Within r2SCAN, Pb2OSe [P4/nmm, #129] is found to have a density of 7.85 g/cm³, an energy above competing phases of 86 meV/atom and a cohesive energy of 3.63 eV/atom. A (0001) slab of Zr4SiC3 [P63/mmc, #194] was studied in r2SCAN, where its surface energy equals 2.24 J/m2. AlHf3C2 MAX phase was studied in r2SCAN, where its phonon-limited resistivity at 300 K along the best direction in r2SCAN equals 14.96 μΩ cm. Within r2SCAN, a (0 0 1) slab of AlNi4Y2Si3 [P-4m2, #115] (treated as non-magnetic) is found to have a surface energy of 2.03 J/m2.